Calculations on the (101) surface of Ti5AlPb2 (I4/mcm) (4.6 Å film) with PBEsol yield a workfunction of 4.05 eV.

With HISS, we obtain for the (110) face of ZnCoFe (I4mm) (10.1 Å thick layer) a workfunction of 4.92 eV.

With r²SCAN+D3(BJ), we obtain for the (110) face of HgCu2SiSe2Te2 (Fmm2) (14.8 Å thick layer) a workfunction of 5.43 eV.

Calculations on the (100) face of Nb2TaV2C5 (C2/m) (13.3 Å thick layer) with PBEsol yield a workfunction of 4.10 eV.

With LDA, we obtain for the (010) face of Zn3Ir3Mg2 (Amm2) (17.8 Å thick layer) (remark: doubtful) a workfunction of 4.62 eV.

With PBEsol, we obtain for the (100) face of Cu5AgNi (I4mm) (6.6 Å thick layer) a workfunction of 4.47 eV.

Calculations on a (010) film of Ba3Au4 (about 12 Å thick, with Ag for the outermost Au) with HSE06 (remark: doubtful: this k-mesh is coarse for a metal) yield a workfunction of 2.55 eV.

With PBEsol, we obtain for neutral Mo on the Ta site in a sheet of MoTaSe4 (36-atom simulation cell) a workfunction of 5.43 eV.

Calculations on the (11-20) face of AlPtLa2 (R3m) (13.6 Å thick layer) with r²SCAN+rVV10 yield a workfunction of 3.32 eV.

Calculations on a slab model of the (001) surface of Ga2Ni2Sr (roughly 9 angstroms thick, using the ordered phase's crystallographic axes, outermost nickel atoms replaced by platinum) with SG4 yield a workfunction of 3.79 eV.

With r2SCAN, we obtain for the (11-20) face of La3P2S (P-3m1) (10.5 Å thick layer) a workfunction of 2.67 eV.

Calculations on the (001) face of W2Ti2C3 (C2/m) (10.3 Å thick layer) with SOGGA yield a workfunction of 4.08 eV.

Calculations on the (110) face of ZnRu2W (Fm-3m) (8.6 Å thick layer) with r2SCAN yield a workfunction of 4.83 eV.

With r2SCAN, we obtain for the (11-20) face of SnBa3N (P63/mmc) (11.3 Å thick layer) a workfunction of 2.24 eV.

With r2SCAN, we obtain for the (100) surface of YMn2Ge2 (I4/mmm) (5.8 Å film) (remark: doubtful) a workfunction of 4.13 eV.

With HSE06, we obtain for the (110) face of MnHf3N (Cmcm) (6.2 Å thick layer) (remark: doubtful: this k-mesh is coarse for a metal) a workfunction of 3.30 eV.